Simulation summary

1. the reaction cyclo[CCH2CH(O)CHCHCH]* + O* → cyclo[CCHCH(O)CHCHCH]* + OH* on Mo(110): RPBE//rev-vdW-DF2 (remark: not checked against measurements) ΔE<sub>rxn</sub> (species adsorbed separately) 0.84 eV
2. the reaction HCOO* → HCO* + O* on Cu(111): rev-vdW-DF2 (remark: not checked against measurements) ΔE<sub>rxn</sub> (species adsorbed separately) 1.80 eV
3. the reaction cyclo[CCHCHCCHCH]* → CHCHCCHCHC* on W(110): rev-vdW-DF2 (remark: not checked against measurements) ΔE<sub>rxn</sub> (species adsorbed separately) -1.43 eV
4. CHC(C)C* fragmentation step giving CCC* + CH* on an Ni(111) slab: optB88-vdW//rev-vdW-DF2 (remark: not checked against measurements) ΔE<sub>rxn</sub> (species adsorbed separately) -0.49 eV
5. H-passivated Si(110) with a single H bonded to every outermost Si atom, reaction Si-H* + GeH4 → Si-GeH3* + H2, 1.25 nm² cell: rev-vdW-DF2//r²SCAN+rVV10 (remark: not checked against measurements) reaction energy (from the separated reactants to the separated products, with the product in its lowest form found) -0.24 eV
6. loss of one H atom from adsorbed SiH<sub>2</sub> to the surface, forming SiH* and H*, on Si-terminated Mo<sub>5</sub>Si<sub>3</sub>(110): rev-vdW-DF2 (remark: not checked against measurements) ΔE<sub>rxn</sub> (species adsorbed separately) -0.30 eV
7. the reaction MoO2(HBr)(NH)* → MoO2(NH)* + HBr* on Mo/N-terminated β-Mo2N(001): optB88-vdW//rev-vdW-DF2 (remark: this method puts whole depositions too far uphill) ΔE<sub>rxn</sub> (species adsorbed separately) -0.24 eV
8. the reaction RuH2(PF3)3* → RuH2(PF3)2* + PF3* on Al-terminated RuAl(100): optB88-vdW//rev-vdW-DF2 (remark: this method puts whole depositions too far uphill; an adsorbate has partly split) ΔE<sub>rxn</sub> (species adsorbed separately) -2.57 eV
9. NiCl_ad → Ni_ad + Cl_ad on NiAl (110) (Al/Ni termination): RPBE//rev-vdW-DF2 (remark: this method puts whole depositions too far uphill) ΔE<sub>rxn</sub> (species adsorbed separately) 0.51 eV
10. reaction Pt(MeCp)(CH3)* → Pt(MeCp)* + CH3* on Pt(111): rev-vdW-DF2 (remark: this method puts whole depositions too far uphill) ΔE<sub>rxn</sub> (species adsorbed separately) -0.06 eV
11. dissociation of adsorbed CH<sub>3</sub>NCH<sub>2</sub> into adsorbed CH<sub>2</sub>NCH<sub>2</sub> and H on the N/Ti-terminated TiN(100) surface: r²SCAN+rVV10//rev-vdW-DF2 (remark: not checked against measurements) ΔE<sub>rxn</sub> (species adsorbed separately) 0.63 eV
12. dissociation of adsorbed CH<sub>3</sub> into adsorbed CH<sub>2</sub> and H on the Al/Rh-terminated RhAl(110) surface: r²SCAN+rVV10//rev-vdW-DF2 (remark: not checked against measurements) ΔE<sub>rxn</sub> (species adsorbed separately) 0.29 eV
13. a-SiO<sub>2</sub> (4.1 OH/nm²), reaction [C2H3O2]* + Hf(MeCp)2Me(OMe) → Me* + [C2H3O2]Hf(MeCp)2(OMe) (Hf(MeCp)2Me(OMe) = methoxo(methyl)bis(methylcyclopentadienyl)hafnium) at a full inhibitor layer of acetic acid (bound by AcOH + OH* → C2H3O2* + H2O; 3.4 per nm²), 1.45 nm² cell: ωB97M-V//r²SCAN+rVV10 (remark: not checked against measurements; one patch of a glass that a learned potential made; the slab has a lower form) E(adsorbed products) − E(separated reactants) -1.62 eV
14. reaction cyclo[CH(Si)CHCHCHCH]* → (Cp)* + Si* on Si-terminated C49-TiSi2(021) (axes a < c < b): optB88-vdW//rev-vdW-DF2 (remark: not checked against measurements) ΔE<sub>rxn</sub> (species adsorbed separately) 0.06 eV
15. a-Al<sub>2</sub>O<sub>3</sub> (7.2 OH/nm²), reaction O-H* + MoO2Cl2 → O-MoO2Cl* + HCl at a full inhibitor layer of pivalic acid (bound by tBuCOOH + OH* → C5H9O2* + H2O; 3.6 per nm²), 1.11 nm² cell: optB88-vdW//r²SCAN+rVV10 (remark: not checked against measurements; one patch of a glass that a learned potential made; other bonds change too; the slab has a lower form) reaction energy including product desorption, relative to the separated reactants 2.17 eV
16. bare monoclinic ZrO2(-111), etch step *OH + *OH → *O + H2O(g) (H2O forming from OH and a neighbouring OH; once the site has reacted with 2 HBr), 1.33 nm² cell: HSE06-D3(BJ)//r²SCAN+rVV10 (remark: not checked against measurements; other bonds change too; the initial surface may have a lower form) reaction energy to separated products at the most favourable site found 1.40 eV
17. elementary step cyclo-C6* → open-chain C6* over Si-terminated Mo<sub>3</sub>Si(110), chain-C6: a chain of bare carbon atoms, ring-C6: a ring of bare carbon atoms: RPBE//rev-vdW-DF2 (remark: not checked against measurements) ΔE<sub>rxn</sub> (species adsorbed separately) -0.70 eV
18. the reaction cyclo[C(C(C)(CH))CHCHC(CH2)CHCH]* → cyclo[C(C(C)2)CHCHC(CH2)CHCH]* + H* on Ru(0001): rev-vdW-DF2 (remark: not checked against measurements) ΔE<sub>rxn</sub> (species adsorbed separately) -0.11 eV
19. H-covered Si(001)-2×1, reaction H* + H* → H2(g) (recombinative desorption) at the two atoms of one dimer (Si-H and Ge-H), 2.36 nm² cell: r²SCAN+rVV10 (remark: not checked against measurements; other bonds change too; the surface rearranged as it relaxed) overall reaction energy, products separated 1.84 eV, ΔE<sub>r</sub> to the adsorbed product state, prior to desorption 1.79 eV, E<sub>des</sub> of the gaseous product 0.05 eV
20. decomposition of MoOCl<sub>3</sub>* into MoCl<sub>3</sub>* and O* over the Mo/Si-terminated (110) facet of MoSi<sub>2</sub> in its tetragonal phase: rev-vdW-DF2 (remark: this method puts whole depositions too far uphill) ΔE<sub>rxn</sub> (species adsorbed separately) 0.34 eV
21. aminated (001) facet of monoclinic HfO<sub>2</sub> with bridge sites occupied by NH<sub>2</sub> at 3.8 groups/nm² and OH at 3.8 groups/nm², reaction N-H* + SiMe3(NMe2) → N-SiMe3* + HNMe2 (SiMe3(NMe2) = (dimethylamino)trimethylsilane), 1.06 nm² cell: optB88-vdW//r²SCAN+rVV10 (remark: not checked against measurements; the slab has a lower form) E(adsorbed products) − E(separated reactants) -0.79 eV, reaction energy including product desorption, relative to the separated reactants -0.32 eV, product desorption energy 0.47 eV
22. loss of one H atom from adsorbed CHC(O)O to the Ir(211) surface, leaving CC(O)O* and H*: r²SCAN+rVV10//rev-vdW-DF2 (remark: not checked against measurements) ΔE<sub>rxn</sub> (species adsorbed separately) -0.54 eV
23. decomposition of adsorbed CCHCHCHCC to adsorbed CCHCHCHC and adsorbed atomic carbon on Al/Sc-terminated Al<sub>3</sub>Sc(111): rev-vdW-DF2 (remark: not checked against measurements; an adsorbed atom has sunk below the surface) ΔE<sub>rxn</sub> (species adsorbed separately) -0.54 eV
24. the reaction CH3NH* → CH3* + NH* on Co(0001): optB88-vdW//rev-vdW-DF2 (remark: not checked against measurements) ΔE<sub>rxn</sub> (species adsorbed separately) -0.53 eV
25. bond scission in adsorbed SiClF yielding SiF* + Cl* on the Ni/Si termination of NiSi(010) (Miller indices for b < a < c): rev-vdW-DF2 (remark: not checked against measurements) ΔE<sub>rxn</sub> (species adsorbed separately) -0.30 eV
26. the reaction NH3* + O* → NH2* + OH* on Co/Si-terminated CoSi2(110): rev-vdW-DF2 (remark: not checked against measurements) ΔE<sub>rxn</sub> (species adsorbed separately) 0.28 eV
27. CH<sub>3</sub>OH* fragmentation step giving CH<sub>3</sub>* + OH* on an Rh(111) slab: optB88-vdW//rev-vdW-DF2 (remark: not checked against measurements) ΔE<sub>rxn</sub> (species adsorbed separately) -0.08 eV
28. OH- and NH-terminated β-Si<sub>3</sub>N<sub>4</sub>(0001) (6.0 OH/nm², 6.0 NH/nm²), reaction O-H* + Hf(MeCp)2Me2 → O-Hf(MeCp)2Me* + CH4 (Hf(MeCp)2Me2 = dimethylbis(methylcyclopentadienyl)hafnium), 1.50 nm² cell: rev-vdW-DF2//r²SCAN+rVV10 (remark: not checked against measurements; the slab has a lower form) E(adsorbed products) − E(separated reactants) -2.36 eV, reaction energy including product desorption, relative to the separated reactants -2.22 eV, reaction energy between isolated reactants and isolated products, surface annealed -2.33 eV, product desorption energy 0.14 eV
29. amorphous SiO_x (x = 1.75) in a supercell of composition Si<sub>40</sub>O<sub>70</sub>, reaction Si-Si + HF → Si-F + H-Si of one molecule with one Si-Si bond, at one 2.29 Å bond picked for a low transition state, with the attacked Si bonded to 3 O and 1 Si, and the leaving Si to 3 O and 1 Si at angles of 100°, 109° and 120° to the bond: rev-vdW-DF2 on r²SCAN+rVV10 geometries (remark: the same calculation in r2SCAN+rVV10 missed its lab check on reaction energies; the glass is a bond-switching model) Δ<sub>r</sub>E relative to the infinitely separated molecule and glass, negative if exoergic -0.87 eV
30. the reaction TaF5* + H* → TaF4* + HF* on Al-terminated Al3Ta(110): rev-vdW-DF2 (remark: this method puts whole depositions too far uphill) ΔE<sub>rxn</sub> (species adsorbed separately) 1.20 eV
31. a-SiCN:H with 39 at.% H (modeled as Si<sub>36</sub>N<sub>22</sub>C<sub>28</sub>H<sub>54</sub>), reaction Si-N + H2 → Si-H + H-N of one molecule with one Si-N bond, mean over 3 typical bonds: rev-vdW-DF2 on r²SCAN+rVV10 geometries (remark: the same calculation in r2SCAN+rVV10 missed its lab check on reaction energies; the glass is a bond-switching model) Δ<sub>r</sub>E relative to the infinitely separated molecule and glass, negative if exoergic 1.16 eV
32. reaction Sc(Cp)* + H* → Sc* + CpH* on Sc/Si-terminated ScSi(010) (axes c < a < b): optB88-vdW//rev-vdW-DF2 (remark: this method puts whole depositions too far uphill; the program warned about an electronic state) ΔE<sub>rxn</sub> (species adsorbed separately) 1.81 eV